| compound | space group | case | method | remark | ⁶⁷Zn isotropic hyperfine interaction A_iso [MHz] | b(⁶⁷Zn) (hyperfine convention A∥ = a + 2b) [MHz] |
|---|---|---|---|---|---|---|
| wurtzite ZnO | P63mc | Cu on Zn's site, charge 0, spin 1/2, about Cs symmetry, nucleus: Zn with 4 O at 1.96 to 1.99 Å, 3.17 Å from the atom with the most spin | PBEsol on HSE06 geometries | not a gapped ground state in this method; its structure isn't quite that of the measured centre; the isotropic part lacks core polarization | -2.14 | -0.71 |
| monoclinic Ga1 In1 O4 Zn1 | P2/m, no. 10 | oxygen–indium divacancy (V_O–V_In), Ga and Zn ordered in rows, charge 0, spin 1/2, on the In site with 6 O at a mean 2.19 Å and the O site with 3 In and 1 Zn at a mean 2.12 Å, about Cs symmetry, nucleus: Zn with 5 O at 1.97 to 2.20 Å, 2.02 Å from the atom with the most spin | DD-PBE0 on HSE06 geometries | the isotropic part lacks core polarization | -17.4 | 2.00 |
| Si | - | Zn–Ge defect pair (Zn_Si–Ge_Si), charge +1, spin 3/2, about C3v symmetry, nucleus: Zn with 3 Si at 2.44 to 2.45 Å and 1 Ge at 2.49 Å, part of the defect and with the most spin | PBEsol on HSE06 geometries | the ground state is unsure; probably depends on the cell's size; sensitive to the k-mesh; the isotropic part lacks core polarization | -4.52 | -0.02 |
| bixbyite In2O3 | Ia-3 | Zn on In's site next to a vacancy of In, charge -1, spin 1/2, on the In site with 6 O at a mean 2.18 Å and the In site with 6 O at a mean 2.19 Å, about C1 symmetry, nucleus: Zn with 5 O at 2.04 to 2.17 Å, part of the defect, 2.73 Å from the atom with the most spin | PBEsol on HSE06 geometries | the isotropic part lacks core polarization | -2.27 | 0.45 |